Simulation summary

1. Na2Li2ZrO4 (C2/m): r²SCAN + spin-orbit coupling r2SCAN Eg w/ SOC 4.05 eV